First-principles data

Crystal  Case  Theory  Remark  Isotropic hyperfine parameter a(⁶⁹Ga) [MHz]  Anisotropic part (A∥ − a_iso)/2 of the ⁶⁹Ga hyperfine interaction [MHz]
wurtzite gallium nitride  Mo replacing Ga (Mo_Ga), charge +2, spin 1/2, about Cs symmetry, nucleus: Ga with 4 N at 1.93 to 2.03 Å, 3.26 Å from the atom with the most spin, mean of 2 alike  PBEsol on HSE06 geometries  the isotropic part lacks core polarization  73.0  5.28